Relaxed structures from a DFT study of N on B's site at the perfect screw dislocation in BN (F-43m)

They can include metastable forms and reference structures, such as a clean host or a free molecule. Learned potentials proposed many of the starting structures, and made any amorphous part.

The defect in the perfect supercell (B287N289), relaxed in r2SCAN:
576
Lattice="13.2641 -12.5055 0 13.2641 12.5055 0 0 0 10.2107" pbc="T T T"
N 13.264 -10.94 0.001
B 14.736 -10.423 0.001
N 14.739 -8.858 0.001
N 10.319 -8.848 0.002
B 11.792 -8.332 0.001
B 16.211 -8.341 0.001
N 7.368 -6.767 0.001
N 11.794 -6.77 0.001
N 16.216 -6.775 0.001
B 13.268 -6.251 0.001
B 17.69 -6.261 0.001
B 8.843 -6.249 0.001
N 8.843 -4.688 0.001
N 13.27 -4.689 0
B 5.893 -4.168 0.001
B 10.318 -4.169 0.001
B 14.745 -4.168 0
B 19.184 -4.15 0.012
N 5.892 -2.607 0.001
N 10.318 -2.608 0.001
N 14.742 -2.606 0.001
B 2.942 -2.086 0.001
B 7.367 -2.088 0.001
B 11.793 -2.087 0.001
B 16.217 -2.083 -0.001
N 2.943 -0.524 0.001
N 7.367 -0.528 0.001
N 11.792 -0.525 0.001
N 16.214 -0.52 0.001
N 20.622 -0.466 0.021
N 25.052 -0.516 0.001
B 4.417 -0.006 0.001
B 8.842 -0.009 0.001
B 13.266 -0.003 0.001
B 17.69 0.003 0
B 26.523 0 0.001
N 4.418 1.555 0.001
N 8.842 1.552 0.002
N 13.264 1.56 0.001
N 17.685 1.568 0.001
N 22.108 1.586 0.004
B 5.891 2.071 0.002
B 10.318 2.071 0.002
B 14.739 2.083 0.001
B 19.159 2.097 0.002
B 23.582 2.097 0.001
N 5.891 3.631 0.002
N 10.317 3.631 0.003
N 14.736 3.647 0.001
N 19.157 3.658 0.002
B 7.365 4.14 0.005
B 11.79 4.16 0.001
B 16.211 4.17 0.001
B 20.633 4.177 0.002
N 7.364 5.695 0.007
N 11.786 5.726 0.001
N 16.208 5.733 0.001
B 8.848 6.183 0.013
B 13.261 6.251 0.001
B 17.683 6.255 0.001
N 13.256 7.815 0
N 17.681 7.817 0.001
B 14.733 8.337 0.001
N 14.732 9.899 0.001
B 12.526 -10.419 1.277
N 12.529 -8.855 1.277
N 16.948 -8.862 1.277
B 9.58 -8.33 1.278
B 14.002 -8.337 1.277
N 9.581 -6.769 1.278
N 14.005 -6.773 1.277
N 18.424 -6.78 1.277
B 11.056 -6.25 1.277
B 15.479 -6.253 1.277
B 6.631 -6.249 1.278
N 6.63 -4.688 1.277
N 11.056 -4.689 1.277
N 15.485 -4.69 1.274
N 19.899 -4.692 1.274
B 8.105 -4.169 1.277
B 12.531 -4.169 1.277
B 16.96 -4.166 1.275
B 21.347 -4.149 1.265
N 3.68 -2.607 1.277
N 8.105 -2.608 1.277
N 12.53 -2.607 1.277
N 16.956 -2.606 1.275
N 21.371 -2.601 1.265
B 5.155 -2.087 1.277
B 9.58 -2.088 1.277
B 14.005 -2.085 1.277
B 18.433 -2.079 1.271
B 22.838 -2.081 1.27
N 0.733 -0.522 1.277
N 5.155 -0.526 1.277
N 9.58 -0.527 1.278
N 14.003 -0.523 1.277
N 18.424 -0.515 1.277
N 22.842 -0.514 1.276
B 2.206 -0.003 1.277
B 6.63 -0.008 1.278
B 11.055 -0.007 1.278
B 15.478 0 1.277
B 19.897 0.023 1.278
B 24.313 0.003 1.275
N 2.209 1.561 1.277
N 6.63 1.553 1.278
N 11.054 1.555 1.278
N 15.475 1.563 1.277
N 19.892 1.584 1.284
N 24.317 1.569 1.277
B 3.682 2.079 1.277
B 8.105 2.07 1.279
B 12.528 2.079 1.278
B 16.95 2.086 1.277
B 21.369 2.097 1.279
N 8.105 3.63 1.28
N 12.526 3.643 1.278
N 16.947 3.65 1.277
N 21.37 3.658 1.279
B 9.581 4.146 1.283
B 5.156 4.159 1.278
B 14 4.167 1.277
B 18.421 4.174 1.278
N 9.58 5.705 1.284
N 13.996 5.731 1.277
N 18.419 5.736 1.278
B 6.631 6.237 1.278
B 11.049 6.245 1.275
B 15.471 6.253 1.277
N 11.028 7.812 1.264
N 15.468 7.816 1.277
B 12.516 8.339 1.272
B 16.944 8.337 1.277
N 12.519 9.9 1.275
B 13.994 10.421 1.276
B 20.636 -2.079 2.545
N 8.838 7.812 2.535
B 10.308 8.341 2.548
N 13.263 -10.942 2.553
B 14.736 -10.423 2.553
N 10.317 -8.854 2.554
N 14.739 -8.859 2.553
B 11.791 -8.335 2.553
B 16.211 -8.34 2.554
N 7.368 -6.768 2.554
N 11.793 -6.772 2.553
N 16.215 -6.775 2.553
B 8.843 -6.25 2.554
B 13.267 -6.253 2.553
B 17.686 -6.255 2.554
N 8.843 -4.688 2.554
N 13.27 -4.69 2.553
N 17.691 -4.691 2.552
B 5.892 -4.168 2.554
B 10.319 -4.169 2.554
B 14.744 -4.168 2.552
B 19.16 -4.164 2.555
N 5.892 -2.607 2.554
N 10.318 -2.608 2.554
N 14.743 -2.607 2.553
N 19.163 -2.604 2.551
N 23.577 -2.605 2.552
B 2.942 -2.086 2.553
B 7.367 -2.088 2.554
B 11.793 -2.088 2.553
B 16.217 -2.084 2.552
N 2.944 -0.523 2.553
N 7.368 -0.527 2.554
N 11.792 -0.526 2.554
N 16.214 -0.521 2.553
N 20.633 -0.515 2.554
N 25.052 -0.52 2.553
B 4.418 -0.004 2.554
B 8.843 -0.008 2.554
B 13.266 -0.003 2.553
B 17.688 0.002 2.552
B 22.106 0.004 2.551
B 26.524 0 2.553
N 4.419 1.559 2.554
N 8.843 1.554 2.555
N 13.264 1.56 2.554
N 17.685 1.567 2.554
N 22.107 1.57 2.554
B 5.893 2.076 2.554
B 10.318 2.073 2.555
B 14.739 2.083 2.553
B 19.159 2.094 2.555
B 23.58 2.088 2.553
N 5.894 3.641 2.554
N 10.316 3.636 2.556
N 14.736 3.647 2.554
N 19.157 3.657 2.556
B 7.367 4.158 2.554
B 11.789 4.164 2.554
B 16.21 4.17 2.554
B 20.632 4.175 2.554
N 7.368 5.725 2.554
N 11.785 5.73 2.553
N 16.207 5.733 2.554
B 8.839 6.244 2.552
B 13.259 6.252 2.553
B 17.682 6.255 2.554
N 13.252 7.815 2.551
N 17.681 7.817 2.554
B 14.73 8.337 2.552
N 14.732 9.899 2.553
B 11.784 10.422 2.553
B 12.526 -10.421 3.83
N 12.528 -8.857 3.83
N 16.948 -8.861 3.83
B 9.58 -8.334 3.83
B 14.001 -8.337 3.83
N 9.581 -6.771 3.83
N 14.004 -6.774 3.83
N 18.423 -6.777 3.83
B 11.055 -6.252 3.83
B 15.477 -6.254 3.83
B 6.63 -6.249 3.83
N 6.63 -4.688 3.83
N 11.057 -4.69 3.83
N 15.48 -4.69 3.83
N 19.897 -4.691 3.83
B 8.105 -4.169 3.83
B 12.532 -4.169 3.83
B 16.952 -4.168 3.83
B 21.364 -4.164 3.83
N 3.68 -2.606 3.83
N 8.105 -2.608 3.83
N 12.531 -2.608 3.83
N 16.953 -2.606 3.83
N 21.37 -2.605 3.83
B 5.155 -2.087 3.83
B 9.581 -2.088 3.83
B 14.005 -2.086 3.83
B 18.427 -2.081 3.83
B 22.842 -2.082 3.83
N 0.734 -0.522 3.83
N 5.155 -0.525 3.83
N 9.58 -0.527 3.83
N 14.003 -0.523 3.83
N 18.424 -0.519 3.83
N 22.843 -0.519 3.83
B 2.207 -0.002 3.83
B 6.63 -0.006 3.83
B 11.055 -0.007 3.83
B 15.477 -0.001 3.83
B 19.899 0.004 3.83
B 24.315 0.001 3.83
N 2.209 1.561 3.83
N 6.631 1.557 3.83
N 11.055 1.555 3.83
N 15.474 1.563 3.83
N 19.895 1.57 3.83
N 24.317 1.566 3.83
B 3.682 2.08 3.83
B 8.105 2.075 3.83
B 12.528 2.08 3.83
B 16.949 2.086 3.83
B 21.37 2.089 3.83
N 8.105 3.64 3.83
N 12.526 3.645 3.83
N 16.946 3.65 3.83
N 21.369 3.653 3.83
B 5.157 4.163 3.83
B 9.578 4.16 3.83
B 14 4.168 3.83
B 18.42 4.175 3.83
N 9.575 5.729 3.83
N 13.996 5.732 3.83
N 18.419 5.737 3.83
B 6.631 6.248 3.83
B 11.048 6.252 3.83
B 15.47 6.253 3.83
N 11.043 7.815 3.83
N 15.466 7.816 3.83
B 12.518 8.338 3.83
B 16.943 8.337 3.83
N 12.522 9.9 3.83
B 13.995 10.421 3.83
N 13.263 -10.942 5.106
B 14.736 -10.423 5.106
N 10.317 -8.854 5.106
N 14.739 -8.859 5.106
B 11.791 -8.335 5.106
B 16.211 -8.34 5.106
N 7.368 -6.768 5.105
N 11.793 -6.772 5.106
N 16.215 -6.775 5.106
B 8.843 -6.25 5.106
B 13.267 -6.253 5.106
B 17.686 -6.255 5.106
N 8.843 -4.688 5.106
N 13.27 -4.69 5.107
N 17.691 -4.691 5.107
B 5.892 -4.168 5.106
B 10.319 -4.169 5.106
B 14.744 -4.168 5.107
B 19.16 -4.164 5.104
N 5.892 -2.607 5.106
N 10.318 -2.608 5.106
N 14.743 -2.607 5.107
N 19.163 -2.605 5.108
N 23.577 -2.605 5.107
B 2.942 -2.086 5.106
B 7.367 -2.088 5.106
B 11.793 -2.088 5.106
B 16.217 -2.084 5.107
B 20.636 -2.079 5.114
N 2.944 -0.523 5.106
N 7.368 -0.527 5.106
N 11.792 -0.526 5.106
N 16.214 -0.521 5.106
N 20.633 -0.515 5.106
N 25.052 -0.52 5.106
B 4.418 -0.004 5.106
B 8.843 -0.008 5.105
B 13.266 -0.003 5.106
B 17.688 0.002 5.107
B 22.106 0.004 5.108
B 26.524 0 5.106
N 4.419 1.559 5.106
N 8.843 1.554 5.105
N 13.264 1.56 5.106
N 17.685 1.567 5.105
N 22.107 1.57 5.106
B 5.893 2.076 5.106
B 10.318 2.073 5.104
B 14.739 2.083 5.106
B 19.159 2.094 5.104
B 23.58 2.088 5.106
N 5.894 3.641 5.106
N 10.316 3.636 5.103
N 14.736 3.647 5.106
N 19.157 3.657 5.104
B 7.367 4.158 5.105
B 11.789 4.164 5.105
B 16.21 4.17 5.106
B 20.632 4.175 5.105
N 7.368 5.725 5.106
N 11.785 5.73 5.107
N 16.207 5.733 5.106
B 8.839 6.244 5.107
B 13.259 6.252 5.107
B 17.682 6.255 5.106
N 8.838 7.812 5.124
N 13.252 7.815 5.109
N 17.681 7.817 5.106
B 10.308 8.341 5.111
B 14.73 8.337 5.107
N 14.732 9.899 5.107
B 11.784 10.422 5.107
B 12.526 -10.419 6.383
N 12.529 -8.855 6.382
N 16.948 -8.862 6.382
B 9.58 -8.33 6.382
B 14.002 -8.337 6.382
N 9.581 -6.769 6.382
N 14.005 -6.773 6.383
N 18.424 -6.78 6.382
B 11.056 -6.25 6.382
B 15.479 -6.253 6.383
B 6.631 -6.249 6.382
N 6.63 -4.688 6.382
N 11.056 -4.689 6.382
N 15.485 -4.69 6.386
N 19.899 -4.692 6.386
B 8.105 -4.169 6.382
B 12.531 -4.169 6.383
B 16.96 -4.166 6.385
B 21.347 -4.149 6.394
N 3.68 -2.607 6.382
N 8.105 -2.608 6.382
N 12.53 -2.607 6.382
N 16.956 -2.606 6.385
N 21.371 -2.601 6.394
B 5.155 -2.087 6.382
B 9.58 -2.088 6.382
B 14.005 -2.085 6.383
B 18.433 -2.079 6.389
B 22.838 -2.081 6.39
N 0.733 -0.522 6.382
N 5.155 -0.526 6.382
N 9.58 -0.527 6.382
N 14.003 -0.523 6.382
N 18.424 -0.515 6.382
N 22.842 -0.514 6.384
B 2.206 -0.003 6.382
B 6.63 -0.008 6.382
B 11.055 -0.007 6.382
B 15.478 0 6.383
B 19.897 0.023 6.381
B 24.313 0.003 6.384
N 2.209 1.561 6.382
N 6.63 1.553 6.381
N 11.054 1.555 6.381
N 15.475 1.563 6.382
N 19.892 1.584 6.375
N 24.317 1.569 6.382
B 3.682 2.079 6.382
B 8.105 2.07 6.38
B 12.528 2.079 6.382
B 16.95 2.086 6.382
B 21.369 2.097 6.381
N 8.105 3.63 6.379
N 12.526 3.643 6.382
N 16.947 3.65 6.382
N 21.37 3.658 6.381
B 9.581 4.146 6.377
B 5.156 4.159 6.382
B 14 4.167 6.382
B 18.421 4.174 6.381
N 9.58 5.705 6.375
N 13.996 5.731 6.383
N 18.419 5.736 6.382
B 6.631 6.237 6.381
B 11.049 6.245 6.384
B 15.471 6.253 6.382
N 11.028 7.812 6.395
N 15.468 7.816 6.383
B 12.516 8.339 6.388
B 16.944 8.337 6.382
N 12.519 9.9 6.385
B 13.994 10.421 6.383
B 19.184 -4.15 7.647
N 20.622 -0.466 7.639
B 8.848 6.183 7.647
N 13.264 -10.94 7.658
B 14.736 -10.423 7.658
N 14.739 -8.858 7.659
N 10.319 -8.848 7.658
B 11.792 -8.332 7.659
B 16.211 -8.341 7.658
N 7.368 -6.767 7.658
N 11.794 -6.77 7.659
N 16.216 -6.775 7.659
B 13.268 -6.251 7.659
B 17.69 -6.261 7.659
B 8.843 -6.249 7.659
N 8.843 -4.688 7.659
N 13.27 -4.689 7.659
N 17.711 -4.693 7.669
B 5.893 -4.168 7.659
B 10.318 -4.169 7.659
B 14.745 -4.168 7.66
N 5.892 -2.607 7.659
N 10.318 -2.608 7.659
N 14.742 -2.606 7.659
N 19.171 -2.601 7.667
N 23.566 -2.601 7.664
B 2.942 -2.086 7.659
B 7.367 -2.088 7.659
B 11.793 -2.087 7.659
B 16.217 -2.083 7.66
B 20.659 -2.04 7.702
N 2.943 -0.524 7.659
N 7.367 -0.528 7.658
N 11.792 -0.525 7.659
N 16.214 -0.52 7.659
N 25.052 -0.516 7.659
B 4.417 -0.006 7.659
B 8.842 -0.009 7.658
B 13.266 -0.003 7.659
B 17.69 0.003 7.66
B 22.105 0.026 7.661
B 26.523 0 7.659
N 4.418 1.555 7.658
N 8.842 1.552 7.658
N 13.264 1.56 7.659
N 17.685 1.568 7.658
N 22.108 1.586 7.656
B 5.891 2.071 7.658
B 10.318 2.071 7.657
B 14.739 2.083 7.659
B 19.159 2.097 7.657
B 23.582 2.097 7.659
N 5.891 3.63 7.658
N 10.317 3.631 7.657
N 14.736 3.647 7.659
N 19.157 3.658 7.658
B 7.365 4.14 7.654
B 11.79 4.16 7.658
B 16.211 4.17 7.659
B 20.633 4.177 7.658
N 7.364 5.695 7.652
N 11.786 5.726 7.659
N 16.208 5.733 7.659
B 13.261 6.251 7.659
B 17.683 6.255 7.659
N 8.821 7.735 7.694
N 13.256 7.815 7.66
N 17.681 7.817 7.659
B 14.733 8.337 7.659
B 10.311 8.356 7.684
N 14.732 9.899 7.659
B 11.777 10.426 7.662
B 12.528 -10.413 8.935
N 12.532 -8.851 8.935
N 16.945 -8.868 8.935
B 9.581 -8.329 8.935
B 14.003 -8.335 8.935
N 9.581 -6.768 8.935
N 14.006 -6.772 8.935
N 18.416 -6.801 8.935
B 15.479 -6.252 8.935
B 6.631 -6.249 8.935
B 11.056 -6.25 8.935
N 19.938 -4.771 8.935
N 6.63 -4.688 8.935
N 11.057 -4.688 8.935
N 15.485 -4.69 8.935
N 21.369 -4.624 8.935
B 8.105 -4.169 8.935
B 12.531 -4.168 8.935
B 16.961 -4.165 8.935
N 3.68 -2.607 8.935
N 8.105 -2.608 8.935
N 12.53 -2.607 8.935
N 16.954 -2.605 8.935
N 21.369 -2.369 8.935
B 5.155 -2.088 8.935
B 9.58 -2.088 8.935
B 14.005 -2.085 8.935
B 18.433 -2.081 8.935
B 22.791 -2.04 8.935
N 0.733 -0.522 8.935
N 5.155 -0.527 8.935
N 9.58 -0.527 8.935
N 14.003 -0.523 8.935
N 18.425 -0.514 8.935
N 22.866 -0.466 8.935
B 2.206 -0.003 8.935
B 6.629 -0.009 8.935
B 11.055 -0.007 8.935
B 15.478 0 8.935
B 19.9 0.026 8.935
B 24.316 0.023 8.935
N 2.208 1.559 8.935
N 6.629 1.552 8.935
N 11.054 1.554 8.935
N 15.475 1.563 8.935
N 19.893 1.586 8.935
N 24.326 1.583 8.935
B 3.68 2.075 8.935
B 8.105 2.068 8.935
B 12.528 2.078 8.935
B 16.95 2.087 8.935
B 21.37 2.1 8.935
N 8.105 3.627 8.935
N 12.526 3.642 8.935
N 16.947 3.651 8.935
N 21.37 3.661 8.935
B 5.151 4.146 8.935
B 9.583 4.14 8.935
B 14 4.166 8.935
B 18.421 4.175 8.935
N 9.585 5.695 8.935
N 13.997 5.73 8.935
N 18.42 5.737 8.935
B 6.618 6.183 8.935
B 11.052 6.238 8.935
B 15.472 6.253 8.935
N 11.045 7.814 8.935
N 15.469 7.816 8.935
B 12.525 8.34 8.935
B 16.944 8.337 8.935
N 12.519 9.9 8.935
B 13.994 10.422 8.935
N 17.711 -4.693 10.201
N 19.171 -2.601 10.204
N 23.566 -2.601 10.206
B 20.659 -2.04 10.168
B 22.105 0.026 10.209
N 8.821 7.735 10.176
B 10.311 8.356 10.186
B 11.777 10.426 10.208
